Simulation summary

When ordered BaIrSn0.5Si0.5 (P4mm, tetragonal) is calculated with HSE, the calculated band gap is 0.00 eV. We ran HSE on AgScSn2Te4 (P2/m) and found that its calculated band gap is 0.14 eV.